According to HSE06 ΔSCF on r2SCAN+rVV10 geometries, a C atom (in a molecule with no bond to the surface; bonded to 3 H and Si; one of 3 alike) of intact adsorbed SiMe3F on amorphous SiO2 surface at a coverage of 4.1 OH per nm² (coverage = 0.69/nm2) (remark: its lab check passed, but had no case like this; one small patch, and a learned potential made the glass; the surface is metastable, as it has a lower form) has a core-level C 1s binding energy (from the vacuum level of the adsorbate-free surface, calibrated to one measured line) of 289.35 eV.